Calculated properties

CsCl-type OsAl, (111)-oriented single crystal, current direction [10-1], completely diffuse boundary scattering at the surfaces | r²SCAN + a Boltzmann size-effect model (remark: not checked against measurements; its bulk resistivity comes from a calculation that missed its lab check) | electrical resistivity at T = 295 K for a square cross-section interconnect line with 5 nm width: 17.7 micro-ohm cm | electrical resistivity at T = 295 K for a square cross-section interconnect line with 10 nm width: 12.1 micro-ohm cm | electrical resistivity at T = 295 K for a square cross-section interconnect line with 20 nm width: 9.19 micro-ohm cm
cubic gallium(III) arsenide, arsenic self-interstitial (As_i), charge 0, spin 1/2, about Cs symmetry, nucleus: As with 1 As at 2.38 Å and 3 Ga at 2.38 to 2.59 Å, part of the defect, 2.38 Å from the atom with the most spin | PBEsol on HSE06 geometries | ⁷⁵As nuclear quadrupole coupling constant: -115 MHz | site spin magnetisation (Voronoi-cell integration): 0.204 electrons
HfO2 in the polar orthorhombic phase (space group Pca2_1, No. 29) with uncompensated V_O on 3.12% of O sites, (001) film at 0% biaxial strain, Hf32O62 cell, uniform polarization reversal with oxygen crossing the cation planes, through Pbcm | r²SCAN+rVV10 | transition-state volume per cation: 31.85 Å³ | theoretical band gap (at the transition state): 2.11 eV
hydrogenated amorphous silicon carbonitride (SiCN:H) with 21% H (modelled as Si46N32C26H28), one H2O molecule, at one cell's lowest site, centred 2.05 Å from the nearest atom of the undisturbed glass, closest contact H to H 2.00 Å | PBE0-D3(BJ) on r²SCAN+rVV10 geometries (remark: not checked against measurements; the glass is a bond-switching model; for the intact gas, which may also react with the glass) | solution energy (relative to the free gas, negative if bound): -0.66 eV
hexafluorobutadiene adsorbed on bare Ti(0001), coverage 0.84 per nm², intact | rev-vdW-DF2 (remark: the program warned about an electronic state; at best metastable, as a reacted form is lower in r2SCAN+rVV10) | shortest F(adsorbate)-Ti(surface) bond length: 2.23 Å
elementary step NH3* + * → NH2* + H* on θ-CuAl2(001) with Al termination | harmonic transition-state theory on optB88-vdW//rev-vdW-DF2 (remark: the same calculation in rev-vdW-DF2 missed its lab check on barriers) | log10 kf(200 °C) in s⁻¹: 5.4 | log10 kf(300 °C) in s⁻¹: 6.7 | log10 kf(400 °C) in s⁻¹: 7.6 | log10 of the reverse rate constant in s⁻¹ at 300 °C, per site at unit coverages: 1.7 | reactive sticking coefficient at 300 °C (log10): -1.5
gas-phase reaction PMe2Ph → PMe2 + Ph | a collision-limit estimate on CCSD(T)//PBE0-D3(BJ) (remark: not checked against measurements) | upper limit of log10 k∞ (k∞ in s⁻¹) at 200 °C: -19.4 | upper limit of log10 k∞ (k∞ in s⁻¹) at 300 °C: -12.7 | upper limit of log10 k∞ (k∞ in s⁻¹) at 400 °C: -7.9
gas-phase fragmentation of the rearranged InH2F⁺ cation to InHF⁺ and atomic hydrogen | ωB97M-V//ωB97X-D3(BJ) (remark: not checked against measurements) | dissociation energy (T = 0 K): 2.39 eV
reaction Mo(N(CH3)2)4* + O* → Mo(CH3NCH2)(N(CH3)2)3* + OH* on Mo(110) | rev-vdW-DF2 (remark: this method puts whole depositions too far uphill) | ΔrE for separately adsorbed species: -0.09 eV
gas-phase reaction As(SMe)3 → As(SMe)2 + SMe | ωB97M-V//PBE0-D3(BJ) (remark: not checked against measurements) | ΔH_diss(298 K) of the bond: 235.8 kJ mol⁻¹ | G(products) − G(reactants) at 298 K and 1 bar: 183 kJ mol⁻¹ | G(products) − G(reactants) at 500 K and 1 bar: 147 kJ mol⁻¹ | G(products) − G(reactants) at 700 K and 1 bar: 111 kJ mol⁻¹
surface step SiH2I(ads) → SiH2(ads) + I(ads) on CsCl-structured RuSi(110) with mixed Ru/Si termination | rev-vdW-DF2 (remark: not checked against measurements) | ΔrE for separately adsorbed species: -0.11 eV
the gas-phase silylation Nb(CH3)3Cl2 + SiH4 → Nb(SiH3)(CH3)3Cl + HCl | PW6B95-D3(BJ)//ωB97X-D3(BJ) (remark: not checked against measurements) | ΔH‡(298 K) relative to separated reactants on the singlet surface: 162.7 kJ mol⁻¹